Simulation summary

[B3PW91] fergusonite NbLuO₄, Au substituting for Nb, 1 in every 4 substituted: calculated largest gap near EF = 3.403 eV, calculated occupied-unoccupied gap = 3.403 eV
[DFT-r2SCAN] cubic RuMo₃ [Pm-3n], neutral Mo-on-Ru antisite, calculated in a cell of 32 atoms: DOS within ~0.4 eV of EF = 0.974 states/eV per atom